At the HSE06-D3//r²SCAN+rVV10 level, SiMeCl3 adsorbed on α-quartz SiO2(0001) with 9.7 geminal silanols per nm² (coverage 0.70 per nm², intact) (remark: the same calculation in r2SCAN+rVV10 missed its lab check) shows an adsorption energy (negative if bound) of -0.41 eV.